Computed values

Formula	Symmetry	System	Functional	Remark	Result
KTlCl2	R-3m	neutral H interstitial, 28-atom cell	DFT-r2SCAN	doubtful	largest local magnetic moment (spin contribution) 0.731 μ_B
Mg9AgIn2	P4/mmm, tetragonal	-	DFT-HSE06	-	electronic density of states near the Fermi level (within about 0.4 eV) 0.363 states/eV per atom